LAK on r²SCAN geometries gives an In atom (bonded to 5 O; 2.67 Å from the defect) at interstitial H (charge +1; as a hydroxyl; nearest metals Ga at 2.4 Å, Ga at 2.5 Å, In at 2.7 Å, Ga at 2.8 Å and In at 3.5 Å) in reduced-density amorphous InGaZnO4 (ρ = 5.53 g cm⁻³) (remark: such values missed their lab check, which had only other elements; a learned potential made the glass) a ¹¹⁵In quadrupolar coupling constant C_Q of 280 MHz.